DFT-r2SCAN run on Ti7Al6 intermetallic in R-3m, (11-20) slab finished: work function Φ = 4.35 eV
optB86b-vdW run on hafnium telluride HfTe in P4/nmm finished: density = 10.47 g/cm^3, decomposition energy (negative if stable) = 3 meV/atom, DOS(EF) = 0.61 per eV per atom